First-principles data

As1 Mg1 P1 Si1 (space group No. 24) was studied in r²SCAN, where its magnetic moment equals 0.0 μB/atom.

the chromium niobium oxide Cr2Nb2O11 (space group No. 166) was studied in HSE06+D3, where its highest vibration at Γ, without the longitudinal shift, in HSE06 equals 1130 cm⁻¹.

As1 In1 Se1 (space group No. 36) (donors: 5, acceptors: 5, bias: 0.3) was studied in HSE06 with spin-orbit coupling, on the junction's k-mesh, where its calculated band gap of the junction's crystal, with spin-orbit coupling equals 1.54 eV.

Within PBEsol, with HSE06's band energies, the aluminum sulfide Al2S3 (space group No. 167) is found to have a weighted electron mobility, the mobility times the density-of-states mass to the power 3/2 of 95 cm²/(V s) and an electron mobility along c, where the crystal is tetragonal, trigonal or hexagonal of 160 cm²/(V s).

Within HSE06 with spin-orbit coupling where it matters, at 300 K, glaserite-type Rb3NaRu2O8 (remark: without spin-orbit coupling) is found to have a density-of-states mass of the holes in HSE06 of 15.25 mₑ.

Within a photodiode's simulation (drift-diffusion, with HSE06's gap and carriers and r2SCAN+rVV10's spectrum), Co2Si-type Sr2Ge (wavelength: 850, thickness: 1500, diameter: 30, bias: 3, gap: HSE06, bands: hse06) is found to have a photodiode bandwidth of 6.46 GHz, a quantum efficiency at 850 nm of 100 %, a bandwidth-efficiency product of 6.46 GHz and a saturation current density of 925.3 A/cm².

Within r²SCAN, monticellite (CaMgSiO4) (space group Pnma) is found to have a magnetic moment of 0.0 μB/atom.

Within r²SCAN, the scandium copper germanide Sc3Cu4Ge4 (space group No. 71) (spin-orbit: if heavy) is found to have a phonon-limited resistivity at 300 K along the best direction in r2SCAN, with any correction for spin-orbit coupling of 13.91 μΩ cm, a ratio of the highest to the lowest resistivity by direction in r2SCAN, with any correction for spin-orbit coupling of 2.55, a phonon-limited resistivity at 77 K by Ziman's formula in r2SCAN, with any correction for spin-orbit coupling of 2.90 μΩ cm, a rise of the phonon-limited resistivity with temperature at 300 K in r2SCAN, with any correction for spin-orbit coupling of 0.367 % per K, a Drude lifetime of the electrons at 300 K in r2SCAN, with any correction for spin-orbit coupling of 25.0 fs and a plasma energy in r2SCAN, with any correction for spin-orbit coupling of 3.15 eV.

chalcopyrite MgSnSb2 was studied in derived from AMSET without the carriers' screening of phonons (r2SCAN's bands fitted to HSE06's, with spin-orbit coupling), and from the phonons' Boltzmann equation (r2SCAN+rVV10), where its peak figure of merit with holes at 600 K for the lattice scaled from 300 K equals 0.372.

the platinum indium antimonide Pt2InSb (space group No. 187) was studied in r2SCAN+rVV10, for the best-conducting or the mean polarisation (remark: above a zero of ε1 at 5.25 eV that is too damped to count), where its energy of the lowest plasmon for the best-conducting or the mean polarisation equals 14.71 eV.

Within r²SCAN, Cl1 Gd1 Te1 (space group No. 59) is found to have a formation energy of -2.0 eV/atom.

the Ho-Hf-Ir compound Ho4HfIr5 (space group No. 123) was studied in r²SCAN (remark: 4f moments left out), where its magnetic moment equals 0.0 μB/atom.

Ca1 O6 Si1 Te1 (space group No. 149) was studied in Boltzmann equation in r2SCAN, where its share of the lattice thermal conductivity that is tunnelling between modes at 300 K by the Boltzmann equation in r2SCAN equals 1.30 %, its ratio of the best direction's lattice thermal conductivity to the worst's at 300 K by the Boltzmann equation in r2SCAN equals 2.82, its lattice thermal conductivity in its worst direction at 300 K by the Boltzmann equation in r2SCAN equals 6.15 W/(m K), its mean width of the phonons, as a share of their frequency, at 300 K by the Boltzmann equation in r2SCAN equals 0.86 %, its mean lattice thermal conductivity at 300 K by the Boltzmann equation in r2SCAN equals 13.62 W/(m K) and its mean lattice thermal conductivity in r2SCAN at 300 K in grains of 20 nm equals 4.68 W/(m K).

the mercury zinc telluride HgZn3Te4 (space group No. 31) was studied in HSE, where its calculated least direct gap equals 1.65 eV.

The (32-51) surface of Li-Mg compound Li6Mg (space group No. 148) was studied in r²SCAN, where its surface energy equals 0.6 J/m2.

the strontium indium phosphide Sr3InP3 (space group No. 62) was studied in r2SCAN+rVV10, where its bulk modulus equals 46 GPa.

Within r2SCAN+rVV10, the Sr-Bi compound SrBi2 (space group No. 11) is found to have a magnetic moment of 0.0 μB/atom.

the holmium ruthenium carbide Ho3RuC4 (space group No. 12) was studied in r²SCAN, where its shear modulus equals 97 GPa and its Young's modulus equals 244 GPa.

Within strained cells' levels (r2SCAN, without spin-orbit coupling), monoclinic ZnAs2 is found to have a holes' deformation potential of 3.0 eV.

wurtzite MgSe (space group No. 186) was studied in Boltzmann equation in r2SCAN, where its share of the lattice thermal conductivity that is tunnelling between modes at 300 K by the Boltzmann equation in r2SCAN equals 0.15 %, its ratio of the best direction's lattice thermal conductivity to the worst's at 300 K by the Boltzmann equation in r2SCAN equals 1.17, its lattice thermal conductivity in its worst direction at 300 K by the Boltzmann equation in r2SCAN equals 23.59 W/(m K), its mean width of the phonons, as a share of their frequency, at 300 K by the Boltzmann equation in r2SCAN equals 0.73 %, its mean lattice thermal conductivity at 300 K by the Boltzmann equation in r2SCAN equals 24.89 W/(m K) and its mean lattice thermal conductivity in r2SCAN at 300 K in grains of 20 nm equals 5.22 W/(m K).

LaRuGe3 (space group I4mm) was studied in r²SCAN, where its density equals 7.63 g/cm³, its energy above competing phases equals -41 meV/atom, its cohesive energy equals 5.03 eV/atom and its states at Fermi level equals 0.39 per eV per atom.

Within r²SCAN, the rhodium mercury lead sulfide Rh3HgPbS2 (space group No. 166) is found to have a volume of 19 Å³/atom.

The (0 1 2) surface of P2 Se6 Sn2 (space group No. 14) was studied in r2SCAN+rVV10, where its surface energy equals 0.3 J/m2.

the magnesium gallium nitride MgGa2N2 (space group No. 166) was studied in r²SCAN, where its lattice thermal conductivity in its best direction at 300 K by the Boltzmann equation in r2SCAN equals 23.09 W/(m K).